According to r2SCAN, a sheet of Si2Te (Cmcm) (3 layers) has a density of states within about 0.2 eV of the Fermi energy of 0.069 states/eV per atom.
At the mBEEF level, Ag6 Ge1 O8 S1 (No. 141) shows a calculated largest Eg near the Fermi energy of 0.615 eV and a calculated energy separation between the highest filled and lowest empty states of 0.018 eV.